K2TiWN4 in #82, neutral titanium-on-tungsten antisite defect (Ti_{W}), relative to the pure elements, supercell of 40 atoms / r2SCAN / formation energy: 2.00 eV
ordered CrTeBr0.5I0.5, titanium atom occupying a chromium lattice site (Ti_{Cr}) (next to 2 Br and 4 Te) in a sheet, 1 of 12 replaced / r2SCAN / density of states within about 0.4 eV of the Fermi level: 0.208 states/eV per atom / spin polarisation near the Fermi level: 70.45 % / net spin moment of the cell: 34.25 μB / largest spin moment on one atom: 3.332 μB
ordered GaSe0.75S0.25 in #12, two-dimensional (2D) nanosheet, 1 ML / r2SCAN+rVV10 / formation energy: -0.66 eV/atom
Si13C in #44, neutral silicon vacancy defect (Vac_{Si}) (site 3 of 7), cell size N_atoms = 28 / rMS-RPBEl (remark: doubtful: the moment doesn't fit the electron count, so bands are partly filled on this k-mesh) / net spin moment of the cell: 0.876 μB / largest spin moment on one atom: 0.293 μB
TiNb7 in #139, (100) surface, film thickness 4.6 Å / PBEsol / work function: 4.51 eV
Co2Cu2Al3 in #8 / PBEsol / density of states within about 0.4 eV of the Fermi level: 0.581 states/eV per atom / spin polarisation near the Fermi level: -33.07 % / largest spin moment on one atom: 0.861 μB
YAu2Al3 in P6/mmm, neutral Al vacancy, 54-atom cell, from the pure elements / HSE06 (remark: doubtful: it includes the strain energy of another functional's geometry) / formation energy: 0.86 eV
Zr2AlSi2 in #15, (010) surface, film thickness 7.8 Å / optB88-vdW / density of states within about 0.2 eV of the Fermi level: 0.532 states/eV per atom
Al3N2P in #8, neutral nitrogen vacancy defect (Vac_{N}) (site 1 of 4), cell size N_atoms = 36 / PBEsol+D3 (remark: doubtful) / net spin moment of the cell: 0.075 μB / largest spin moment on one atom: 0.013 μB
LaTaN2O in #69 / PBEsol / onset of strong absorption (10 per μm): 1.494 eV / reflectance at 589 nm: 33.77 % / refractive index at 589 nm: 3.489 / extinction coefficient at 589 nm: 0.960 / refractive index at 193 nm: 2.407 / extinction coefficient at 193 nm: 1.223
AgZnPS2O2 in #5 / WC / formation energy: -0.97 eV/atom
ordered In0.125Ga0.625Al0.25N in #115, oxygen atom occupying a nitrogen lattice site (O_{N}) (next to 1 Al and 3 Ga), 1 of 16 replaced / MACE-MPA-0 (machine-learned potential) / substitution energy: -2.22 eV
copper(I) iodide, two-dimensional (2D) nanosheet / r2SCAN+D3(BJ)-ATM / ionization energy: 4.92 eV
Nb2MoRu4Ag in P4/mmm, Cu substituting for Ag, 1 in 4 / PBEsol / lattice constant a: 4.312 Å / lattice constant c: 6.406 Å / mean distance from the doped site to its 14 nearest neighbours: 2.845 Å / change in volume per atom: -1.088 %
Fe5Al2Si in #69 / PBEsol+DMFT / largest lasting moment of a d shell in the paramagnet: 2.055 μB / largest instantaneous moment of a d shell: 2.421 μB
copper(III) fluoride, two-dimensional (2D) nanosheet / HISS / electron affinity: 8.11 eV
vanadium dioxide in #63, (010) surface, film thickness 10.4 Å / PBEsol / surface energy: 2.34 J/m2
Zr2Ta3Ge4 in P21/c, (010) surface, 13.9 Å film / optB86b-vdW (remark: doubtful: it includes the strain energy of another functional's geometry) / surface energy: 2.33 J/m2
FrScSe2 in #194, radium atom occupying a francium lattice site (Ra_{Fr}), 1 of 8 replaced / r2SCAN+rVV10 (remark: doubtful) / substitution energy: -0.20 eV
orthorhombic triiron boride / PET-OMat-S (machine-learned potential) / formation energy: -0.21 eV/atom
Rb2BaCd2Se4 in #12 / r2SCAN / mean electron effective mass: 0.25 m_e
AgZn2GaS4 in I-42m, (100) surface, 13.7 Å film / PBEsol / surface energy: 0.78 J/m2
LiLuS2 in I41/amd, (001) surface, 8.1 Å film / WC / ionization energy: 4.97 eV
dititanium carbide in #164, (10-10) surface, film thickness 10.5 Å / HSE06 / work function: 2.50 eV
Mn2Ag2AlS6 in #12 / MACE-MPA-0 (machine-learned potential) / formation energy: -0.57 eV/atom
Rb2PdSSe in Cm / MACE-MPA-0+D3(BJ) (machine-learned potential) / formation energy: -0.95 eV/atom
Y3Cu2Ag in #123 / PBEsol / bulk modulus: 77 GPa
MnPd2O6 in P-31m, sheet, 2 layers / HSE06 / theoretical band gap: 2.85 eV
ScCuSe2 in C2/m, (100) surface, 12.5 Å film / r2SCAN / electron affinity: 4.18 eV
VO in P4/nmm, (100) surface, 12.6 Å film / WC (remark: doubtful: it includes the strain energy of another functional's geometry) / surface energy: 1.12 J/m2
BeLa3LuS7 in P63, Sb substituting for S (site 1 of 3), 1 in 14 / PET-OMat-S+D3(BJ) (machine-learned potential) / substitution energy: 3.86 eV
PdAg3, (100)-oriented film, thickness ≈ 12 Å, indexed as {0001} in the underlying hexagonal cell, Au substituted for the outermost Ag / HSE06 / theoretical band gap: 0.00 eV